Calculated properties

- In2Al2NP3 [P3m1], Vac_In[0] (next to 3 N and 1 P), simulation box of 32 atoms: r2SCAN (remark: doubtful: the moment doesn't fit the electron count, so bands are partly filled on this k-mesh) total spin moment per cell 1.537 μ_B, maximum atom-resolved spin moment 0.586 μ_B
- La2ZrTiO7 [Imma], La_Ti[0], simulation box of 44 atoms: PBEsol (remark: doubtful: the moment doesn't fit the electron count, so bands are partly filled on this k-mesh) total spin moment per cell 0.693 μ_B, maximum atom-resolved spin moment 0.129 μ_B
- Fe3Pt4Ni2 [C2/m], (100) facet, film thickness 3.9 Å: r2SCAN net spin moment 1.57 μ_B/atom
- Ra4TeSH4 [Cmmm]: r2SCAN0 calculated band-gap energy 3.78 eV
- RuSn4 [Ccce], (110) facet, film thickness 11.0 Å: PBEsol surface energy per unit area 0.88 J/m^2
- CaLa5Au6 [C2/m]: PBEsol DOS near EF (about ±0.4 eV) 0.848 states/eV per atom
- ordered KAlSe1.5S0.5 [P1]: PBEsol formation energy from the elements -1.15 eV/atom
- Ta5Nb4Pd [P4/mmm]: r2SCAN cell parameter a 3.298 angstrom, unit-cell parameter c 16.26 angstrom
- Zr3AlCN [P-3m1], neutral C vacancy, 36-atom cell: PBEsol average nearest-neighbor outward relaxation at the defect site 0.066 angstrom, largest displacement magnitude among host-lattice atoms 0.070 angstrom
- WAl5 [P6_322], As_Al (site 3 of 3), 10% As doping: r2SCAN DOS near EF (about ±0.4 eV) 0.283 states/eV per atom
- CaAgAsO4 [Cmcm], Mo_As, site fraction 1/4: r2SCAN cell parameter a 5.924 angstrom, b 9.368 angstrom, unit-cell parameter c 7.147 angstrom, average distance from the dopant site to its 4 nearest neighbors 1.818 angstrom, change in average atomic volume 2.199 %
- KLiPdCl6 [P312]: PET-OMat-S (machine-learned potential) (remark: without LO-TO splitting) top zone-centre optical mode 331 cm-1
- AlMgZnSbO6 [R3]: PBEsol polycrystalline transverse sound velocity 4.218 km/s, θD^el 647.2 K
- NbPd5Ag2 [I4/mmm], Au_Pd (next to 4 Ag, 2 Nb and 6 Pd), site fraction 1/20: optB88-vdW (remark: doubtful: it includes the strain energy of another functional's geometry) ΔE_sub 0.17 eV
- ordered Hg0.25Mg0.125Cd0.625Te [Pm]: HSE06 hole effective mass (harmonic mean over directions) 0.193 m0
- K2Na2ThO4 [C2/m], (001) facet, film thickness 7.1 Å: rMS-RPBEl electron affinity 0.84 eV
- CsCd4P3 [P4/mmm], Ge_P (4-fold site), site fraction 1/12: r2SCAN cell parameter a 4.433 angstrom, unit-cell parameter c 10.79 angstrom, average distance from the dopant site to its 4 nearest neighbors 2.715 angstrom, change in average atomic volume 0.529 %
- ScInGaN3 [C2/m], Al_Ga (site 1 of 2), site fraction 1/4: WC (remark: doubtful: it includes the strain energy of another functional's geometry) ΔE_sub -2.11 eV
- W5Cr [C2/m]: MS-B86bl DOS near EF (about ±0.2 eV) 0.497 states/eV per atom
- TaAu5 [C2/m], (100) facet, film thickness 11.9 Å: r2SCAN+rVV10 DOS near EF (about ±0.2 eV) 0.395 states/eV per atom
- La4SnSe3 [I4/mmm], (100) surface, 6.1 Å film: PBEsol surface energy per unit area 0.62 J/m^2
- Pd7B3 [P63mc]: HSE06 DOS near EF (about ±0.4 eV) 0.263 states/eV per atom
- Au6CuAl2 [Fmmm], (001) facet, film thickness 6.2 Å: PET-OMat-S (machine-learned potential) surface energy per unit area 0.88 J/m^2
- Mo3Al8 [C2/m], Ga_Al (site 4 of 4), site fraction 1/24: PET-OMat-S (machine-learned potential) ΔE_sub 0.24 eV
- In3Te [Pnma], (001) surface, 6.5 Å film: BEEF-vdW (remark: doubtful: it includes the strain energy of another functional's geometry) surface energy per unit area 0.22 J/m^2
- HfZrGe2 [Pmc21], (010) surface, 10.7 Å film: HSE06 (remark: doubtful: it includes the strain energy of another functional's geometry) surface energy per unit area 2.28 J/m^2
- VCoNi2 [P4/mmm]: r2SCAN (remark: doubtful: the average over energy may be far from the value at the Fermi level itself, and can even change the other way) DOS near EF (about ±0.4 eV) 0.983 states/eV per atom
- ordered VMoS2Te1.5Se0.5 [Pm]: MACE-MPA-0 (machine-learned potential) (remark: doubtful: it includes the strain energy of another functional's geometry) formation energy from the elements -0.58 eV/atom
- Ba2MgAu6Si [R-3m], (11-20) facet, film thickness 10.1 Å: r2SCAN workfunction 3.89 eV
- In3GaAl3N7 [Cm], Cd_In (site 1 of 3), site fraction 1/6: r2SCAN (remark: doubtful: the moment doesn't fit the electron count, so bands are partly filled on this k-mesh) calculated maximum gap around the Fermi energy 0.967 eV, calculated E_LUMO − E_HOMO 0.000 eV
- ZrMoSe4 [Cm], sheet, 2 layers thick: r2SCAN (remark: doubtful) E_vac − E_VBM 5.98 eV
- HfZr3S8 [R-3m], sheet, 2 layers: TASK electron affinity 5.01 eV